First-principles data

CO adsorbed on the clean adatom–rest-atom reconstructed Si(111)-(2×2) surface, coverage 0.65 per nm², reacted: its C on 2 Si, inserted into a surface bond, and in the surface 1 Si-Si bond opened by r2SCAN+rVV10 (remark: this method missed its lab check; other products may be lower) → reactive adsorption energy relative to the gas-phase molecule (negative = exothermic) -0.67 eV
amorphous InGaZnO$_4$, O atom (bonded to 2 In and 1 Zn; 2.93 Å from the defect) at interstitial H (charge -1; as H on metal; nearest metals Zn at 1.6 Å, In at 1.9 Å, Zn at 2.5 Å, Ga at 3.5 Å and Ga at 3.5 Å) by r2SCAN (remark: such values missed their lab check; a learned potential made the glass; usually not the lowest form at this charge) → ¹⁷O quadrupole coupling C_Q (eQV_zz/h) 5.13 MHz, asymmetry η$_Q$ of the quadrupole coupling tensor 0.68
amorphous Ga2O3, O atom (bonded to 3 Ga at 1.86 to 1.94 Å), defect-free, quenched sample 8 by LAK on r2SCAN geometries (remark: such values missed their lab check; a learned potential made the glass) → ¹⁷O quadrupole coupling C_Q (eQV_zz/h) 6.38 MHz
the gas-phase dissociative electron attachment e⁻ + MnCp(CO)2(OH2) → Mn(CO)2(OH2)⁻ (as loosely held pieces) + Cp by ωB97M-V//ωB97X-D3(BJ) (remark: not checked against measurements; the double hybrid and the other functionals disagree; a ground state's spin is unsure; spin-contaminated) → minimum energy thermochemically required for the reaction at 0 K 3.17 eV